monoclinic RbKNaH₃ (#11) by r2SCAN meta-GGA -> energy above hull 22 meV/atom, cohesive energy 1.87 eV/atom, density 1.99 g/cm³